Simulation summary

Formula; Case; Functional; Remark; Result
O dangling bond (one Al back-bond) near the a-Al₂O₃/1L-MoS₂ interface; 0.3 Å deep in a-Al₂O₃, measured from interface 2; HSE06+D3(BJ); "one site in one model; the carrier is trapped on other atoms nearby; this method missed its lab check"; 95Mo isotropic hyperfine interaction at the main spin-bearing atom, charge state 0 13.3 MHz
H-passivated Si(100)-2×1 with each dimer atom bonded to one H; reaction AsH3 → AsH2* + H* (opening one of the surface's Si-Si bonds), supercell area of 1.18 nm²; rev-vdW-DF2//r2SCAN+rVV10; r2SCAN+rVV10 missed its lab check on barriers; "activation energy from the adsorbed state 1.71 eV; transition-state energy relative to the separated reactants 1.51 eV"
Be,O-codoped wurtzite Al₀.₇₅Sc₀.₂₅N with 4.17% of the cation sites occupied by Be and 4.17% of the anion sites by O; zero stress, one Al₃₄Sc₁₂Be₂N₄₆O₂ special quasirandom structure (SQS); GGA-PBEsol; -; "clamped static relative permittivity perpendicular to the c axis 9.50; low-frequency dielectric constant for E ∥ c, clamped cell 12.94"
gas-phase dissociation Zr(OMe)3(SMe)⁺ → Zr(OMe)3 + SMe⁺; -; ωB97M-V//ωB97X-D3(BJ); not checked against measurements; 0 K dissociation energy 4.92 eV
m-ZrO₂(010) with TiN(001) top and bottom electrodes; mean line of the regular Zr atoms 3 to 5.5 Å from the metal in the monoclinic ZrO2(010) in a stack; PBEsol on r2SCAN geometries; "one small model of the interface; the stack has a lower, rebuilt form"; standard deviation of the initial-state Zr 3d core-level shift across atoms 0.23 eV
Si dangling bond (backed by three C) with added OH near the interface of SiO2 on the polar faces of 4H-SiC; distance from interface 1 0.8 Å, within 4H-SiC, (0001) Si-face in contact with SiO₂; HISS; "one site in one model; shallow levels aren't counted; a lower structure may be missing"; energetically favored charge state across the whole 4H-SiC bandgap 0.00 e
gas-phase reaction Al(C2H5)2Br → Al(C2H5)(CH2)Br + CH3; -; rev-vdW-DF2//PBE0-D3(BJ); not checked against measurements; 298 K enthalpy of reaction 342.9 kJ mol⁻¹
amorphous Al₂O₃ bearing 7.2 fluorine atoms per square nanometer; "surface O atom (bonded to 3 Al; 3.7 Å below the adsorbate-free surface's top heavy atom) beside intact adsorbed AlEt3, 0.90 nm⁻² coverage"; r2SCAN ΔSCF on r2SCAN+rVV10 geometries; "its lab check passed, but had no case like this; one small patch, and a learned potential made the glass; the surface is metastable, as it has a lower form; partly dissociated, with a bond stretched by over 18%; a bond of the surface opens"; "O 1s XPS binding energy referred to the vacuum level of the surface before adsorption and calibrated to a single measured peak 537.45 eV; O 1s binding energy shift relative to the substrate peak -0.27 eV; initial-state contribution to the substrate-referenced oxygen 1s binding-energy shift -0.37 eV; final-state term of ΔEB(O 1s) relative to the substrate peak 0.10 eV"